Calculated properties

[RPBE] Al2Si2Sr (P-3m1), at 3 GPa: mean density of states in a window of roughly ±0.2 eV centred on EF = 0.132 states/eV per atom
[non-SCC DFTB (tight binding)] stishovite (O2Si): structural energy difference relative to the P213 form = 155.8 meV atom⁻¹
[MACE-MPA-0 (machine-learned potential)] CdLi2SiTe4 (I-4): elastic stiffness coefficient c44 = 14.70 GPa
[r2SCAN+D3(BJ)] Se5S (P1), +2% uniaxial strain along [001], other dimensions held: electron effective mass m* = 0.27 m_e
[PBEsol] AgNi (R-3m), +1% uniaxial strain along [0001] (remark: doubtful): mean density of states in a window of roughly ±0.2 eV centred on EF = 1.021 states/eV per atom
[PBEsol] Ba3F2In2O5 (I4/mmm): direction-averaged hole mass mh (harmonic mean) = 0.773 m_e
[PBEsol] ordered Ge1.5Si1.5N4 (Pm), +1.5% biaxial strain in the (001) plane: volume = 11.6 Å³/atom
[MACE-MPA-0 (machine-learned potential)] CuLa2Se6Ti (Fm-3m) (remark: without LO-TO splitting): ω_max(Γ) = 252 1/cm